HfZrGeSiO8 (space group P-1) / LDA / direction-averaged hole mass mh (harmonic mean): 1.677 mₑ
MgZn3O4 (space group Cm) / PBE+D3(BJ) / direction-averaged hole mass mh (harmonic mean): 0.666 mₑ
Ga2PSb (space group P-4m2) / PBEsol / total energy with respect to the R3m-ordered phase: -11.91 meV/atom
ScSn2TaO6 (space group Amm2) / PBEsol / direction-averaged hole mass mh (harmonic mean): 0.546 mₑ